[r2SCAN+U] CaGe2VO6 in C2/c: DOS effective mass m_d* of the conduction band = 0.47 mₑ, effective density of states in the conduction band at 300 K = 8.1e+18 cm^-3, ΔE to next CB (same spin) = 1.58 eV, hole density-of-states effective mass = 26 mₑ, effective DOS N_v (T = 300 K) = 3.3e+21 cm^-3, spacing between the uppermost valence band and the next one of like spin = 0.01 eV